Compound	System	Functional	Remark	Result
Ru(0001) with 4.0 O per nm² on its terrace	etch step *RuO + *O → RuO2(g) (the Ru is an adatom, and takes O from the terrace), 1.01 nm² cell	r²SCAN+rVV10	not checked against measurements; a structure isn't fully relaxed	E(adsorbed product, lowest form found) − E(reactant state) -0.60 eV
the reaction CH* → C* + H* on W(110)	-	r²SCAN+rVV10//rev-vdW-DF2	not checked against measurements	reaction energy relative to isolated adsorbed species, without coadsorbate interactions 0.01 eV
splitting of chemisorbed TiHCl3 into adsorbed TiCl3 and a hydrogen adatom on Al-terminated Al3Ti(110)	-	optB88-vdW//rev-vdW-DF2	this method puts whole depositions too far uphill	reaction energy relative to isolated adsorbed species, without coadsorbate interactions 0.42 eV
the reaction chd* → cyclo[CH2CHCHCHCHCH]* + H* on Mo(110)	chd: 1,3-cyclohexadiene	r²SCAN+rVV10//rev-vdW-DF2	not checked against measurements	reaction energy relative to isolated adsorbed species, without coadsorbate interactions -0.64 eV
surface reaction PF(ads) → F(ads) + P(ads) on Al-terminated RuAl(100)	-	RPBE//rev-vdW-DF2	not checked against measurements	reaction energy relative to isolated adsorbed species, without coadsorbate interactions -2.12 eV
α-cristobalite SiO2(101) with single silanols (one OH per surface Si) at 4.9 per nm²	reaction O-Hf(NEtMe)3* → O-Hf(NEtMe)(NMeCHMe)* + HNEtMe (hydrogen transfer between ligands; following O-H* + Hf(NEtMe)4 → O-Hf(NEtMe)3* + HNEtMe; the grafted Hf is bonded to one O and one OH of the surface), 1.63 nm² cell	ωB97M-V//r²SCAN+rVV10	not checked against measurements; other bonds change too	ΔE to the non-interacting products (reaction energy) 1.95 eV; energy change of reaction up to the adsorbed products 0.57 eV; product desorption energy 1.38 eV
reaction TiCpCl3* + H* → TiCl3* + CpH* on N/Ti-terminated TiN(100)	-	RPBE//rev-vdW-DF2	this method puts whole depositions too far uphill	reaction energy relative to isolated adsorbed species, without coadsorbate interactions 0.54 eV
reaction Rh(CH3CH(CH2)CH3)(PF3)2* → Rh(CH3C(CH2)CH3)(PF3)2* + H* on Al/Rh-terminated RhAl(110)	-	RPBE//rev-vdW-DF2	this method puts whole depositions too far uphill; a bond is so stretched that an adsorbate may be little more than its pieces	reaction energy relative to isolated adsorbed species, without coadsorbate interactions -0.39 eV